DFT results

PBE gives FeLi2Se3 (Cm) a theoretical band gap Eg of 0.00 eV.

In experiments on unstrained As (A7, R-3m), the highest zone-centre phonon is 257 cm⁻¹ (A1g mode, approximate, Raman spectroscopy). PBE+D4 gives gray arsenic (R-3m) (+2.4% uniaxial strain along [1-100], other dimensions held) (remark: without LO-TO splitting) a maximum zone-center phonon frequency (no LO-TO splitting) of 233 cm^-1.

PBE+D3 predicts that CdZnSi2O6 (Cm) (-0.75% biaxial strain in the (010) plane) (remark: doubtful) has a harmonic mean of the directional hole effective masses of 0.879 m₀.

PBE gives AlGaInAs3 (P3m1) a bulk modulus B0 of 55 GPa.

PBEsol gives ZrZnCu2S4 (I-42m) a volume of 19.4 Å^3/atom.

vdW-DF-cx gives Mo2S3Te (Imm2) (remark: doubtful: the gap is so narrow that the bands may be inverted) a harmonic mean of the directional hole effective masses of 2.264 m₀.

HSE06@PBE predicts that Ge7Si (C2/m) (+0.5% biaxial strain in the (001) plane) has a theoretical direct band gap of 0.755 eV.

PET-OMat-S+D3(BJ) (machine-learned potential) predicts that Li5PH2 (P4/mmm) has a C11 of 77.34 GPa, a C12 of 3.15 GPa, a C13 of 3.10 GPa, a C33 of 24.21 GPa and a C44 of -15.04 GPa.

PET-OMat-S (machine-learned potential) gives ZnHgSSe (R3m) (remark: without LO-TO splitting) a maximum zone-center phonon frequency (no LO-TO splitting) of 277 cm^-1.

rev-vdW-DF2 predicts that WZrS4 (P2/m) has a shortest Zr–X distance (X in the first shell) of 2.540 Å and a longest center-to-vertex distance in the Zr coordination polyhedron of 2.548 Å.

Measurements on unstrained Ag2S (α, P21/c) find a band gap of 0.9 eV (bulk, approximate value). PBEsol gives silver sulphide (Cmcm) (-0.8% biaxial strain in the (001) plane) a theoretical band gap Eg of 0.99 eV.

PET-OMat-S (machine-learned potential) predicts that hafnium carbide (P63/mmc) has a volume of 14.9 Å^3/atom.

PBE gives rock salt lead selenide (-1% uniaxial strain along [111]) an energy relative to the unstrained structure of 0.439 meV/atom and a σ_uniaxial (tensile > 0) of -0.455 GPa.

PBEsol predicts that cubic cesium silver bismuth bromide (-2.25% uniaxial strain along [111]) has a me* of 0.28 m₀.

r²SCAN predicts that MgCaPI (R3m) has a theoretical direct band gap of 2.779 eV.

SevenNet-l3i5 (machine-learned potential) predicts that Sr2H2ClBr (P4mm) has a bulk modulus B0 of 31 GPa.

PBEsol gives BAl3Sb4 (Pmm2) a D(E) averaged from about 0.2 eV below to about 0.2 eV above EF of 0.271 states/eV per atom.

optB88-vdW predicts that WP (P-6m2) has a heat of formation of -0.36 eV per atom.

optB88-vdW predicts that TiCu4S4 (I-42m) (remark: doubtful: it includes the strain energy of another functional's geometry) has a heat of formation of -0.73 eV per atom.

rev-vdW-DF2 gives Bi2Ni2S3Se3 (R3) a D(E) averaged from about 0.2 eV below to about 0.2 eV above EF of 0.650 states/eV per atom.

PBE predicts that AgNi3Nb2 (R-3m) has a heat of formation of 0.09 eV per atom.

PBE predicts that SnZrS3Se (P3m1) has a theoretical band gap Eg of 0.52 eV.

PBEsol predicts that GaFe2 (Cmmm) has a D(E) averaged from about 0.4 eV below to about 0.4 eV above EF of 0.860 states/eV per atom and a largest atomic spin magnetic moment of 1.952 Bohr magnetons.

rev-vdW-DF2 predicts that ZrTiN2 (P4/mmm) has a volume of 10.9 Å^3/atom.